DFT results

| Crystal | Symmetry | System | Functional | Remark | Substitutional energy [eV] |
|---|---|---|---|---|---|
| RbC₂O₂ | P1̄, No. 2 | Si substitutional on C (Si_C), substitution level 1/12 | HSE06 hybrid DFT | doubtful: it includes the strain energy of another functional's geometry | 0.07 |
| KNa2VO4 | I-42m | Cs substituting for Na, 1 in 8 | SOGGA | doubtful: it includes the strain energy of another functional's geometry | 0.57 |
| RbBrCl₂ | P6₃/mmc, No. 194 | Se substitutional on Br (Se_Br), substitution level 1/8 | MACE-MPA-0 (machine-learned potential) | - | 0.68 |
| LiLa₂FeO₆ | R3̄, No. 148 | vanadium substitutional on Fe, substitution level 1/4 | HSE06 hybrid DFT | not the ground state; doubtful: it includes the strain energy of another functional's geometry | -4.77 |
| Ti₂Ni | Fd3̄m, No. 227 | vanadium substitutional on Ti (6-fold site), substitution level 1/16 | r2SCAN meta-GGA | - | 0.36 |
| Ag2CdSnSe4 | I-42m | Bi substituting for Se, 1 in 20 | AM05 | doubtful: it includes the strain energy of another functional's geometry | 1.46 |
| infinite-layer CaCuO₂ | - | Zr substitutional on Ca (Zr_Ca), substitution level 1/8 | HSE06 hybrid DFT | doubtful | -2.30 |
| Hg₇Se₃Te₄ | Cm, No. 8 | Ga substitutional on Hg (Ga_Hg) (site 6 of 7), substitution level 1/21 | mBEEF | doubtful: it includes the strain energy of another functional's geometry | -0.22 |
| Mg₂TeCl₂ | R3̄m, No. 166 | Sb substitutional on Te (Sb_Te), substitution level 1/7 | SCAN+rVV10 | doubtful: it includes the strain energy of another functional's geometry | 1.85 |
| Mg₂Cd₃STe₄ | Cm, No. 8 | Be substitutional on Mg (Be_Mg), substitution level 1/6 | PET-OMat-S (machine-learned potential) | - | 1.22 |
| InGaAl2O6 | R3m | Mg substituting for Ga, 1 in 4 | r2SCAN meta-GGA | doubtful | 0.42 |
| Pb₂CdSnTe₄ | P4mm, No. 99 | Bi substitutional on Te (Bi_Te) (next to 1 Cd, 1 Pb and 4 Sn), substitution level 1/16 | vdW-DF2 | doubtful: it includes the strain energy of another functional's geometry | 1.09 |
| Fe₄Al₃Ge | P4/mmm, No. 123 | Ga substitutional on Al (Ga_Al) (site 2 of 2), substitution level 1/12 | r2SCAN meta-GGA | doubtful: the cell isn't fully relaxed | -0.40 |
| Bi2Si3O9 | P63/m | Sr substituting for Bi, 1 in 4 | SevenNet-0 (machine-learned potential) | - | -2.61 |
| NiCu₂Al₂ | R3m, No. 160 | In substitutional on Al (In_Al) (next to 6 Al and 6 Cu), substitution level 1/14 | DFT (PBEsol) | - | 1.13 |
| β-molybdenum digermanide | I4/mmm, No. 139 | Al substitutional on Ge (Al_Ge), substitution level 1/18 | GAM | doubtful: it includes the strain energy of another functional's geometry | -0.12 |
| AgCr₄MnSe₈ | I4̄m2, No. 119 | Sb substitutional on Se (Sb_Se) (next to 3 Cr and 1 Mn), substitution level 1/16 | DFT (PBEsol) | - | 1.54 |
| In₄Te₂SeS | R3m, No. 160 | Si substitutional on In (Si_In) (site 1 of 4), substitution level 1/16 | r2SCAN+D3(BJ) | - | 1.86 |
| lithium barium phosphate (LiBaPO₄) | Cc, No. 9 | As substitutional on P (As_P), substitution level 1/6 | MS0 | doubtful: it includes the strain energy of another functional's geometry | 4.30 |
| BaAuO₂ | P6₃/mmc, No. 194 | N substitutional on O (N_O), substitution level 1/16 | HSE06 hybrid DFT | doubtful: the cells may be in different spin or electronic states, so their differences needn't come from the stated change | 3.43 |
| Ba4PoI4 | C2/m | Te substituting for I (5-fold site), 1 in 12 | mBEEF | doubtful: it includes the strain energy of another functional's geometry | -0.90 |
| Pd₃Ag | Cmmm, No. 65 | Zn substitutional on Pd (Zn_Pd) (next to 4 Ag and 8 Pd), substitution level 1/27 | HSE06 hybrid DFT | - | -1.55 |
| Rh4InSe8 | I-4m2 | Te substituting for Se (4-fold site), 1 in 16 | r2SCAN meta-GGA | - | 0.36 |
| m-zirconia | - | Bi substitutional on Zr (Bi_Zr), substitution level 1/16 | HSE06 hybrid DFT | - | 9.15 |
| LaCu₄In | F4̄3m, No. 216 | K substitutional on La (K_La), substitution level 1/4 | DFT-LDA | doubtful: it includes the strain energy of another functional's geometry | 2.26 |
| AgSn₂As₃ | Cc, No. 9 | In substitutional on Sn (In_Sn) (site 2 of 2), substitution level 1/12 | DFT (PBEsol) | - | -0.09 |
| KGa3 | F222 | Pb substituting for Ga (4-fold site), 1 in 18 | r2SCAN+rVV10 | doubtful: it includes the strain energy of another functional's geometry | 1.19 |
| PdAl2 | Fm-3m | Mo substituting for Al, 1 in 32 | PET-OMAD-S (machine-learned potential) | - | 2.65 |
| Ti₃Sn | Pm3̄m, No. 221 | vanadium substitutional on Sn, substitution level 1/8 | r2SCAN meta-GGA | - | 1.28 |
| Nb₄InGaB₂ | P6̄m2, No. 187 | Cd substitutional on In (Cd_In), substitution level 1/4 | r2SCAN meta-GGA | - | 0.73 |
| BaBi₃ | Pm3̄m, No. 221 | Sb substitutional on Bi (Sb_Bi), substitution level 1/24 | r2SCAN meta-GGA | - | 0.07 |
| Hg3Zn3SeTe5 | Pm | Cu substituting for Hg (site 3 of 3), 1 in 6 | PBEsol+D3(BJ) | doubtful: it includes the strain energy of another functional's geometry | 0.71 |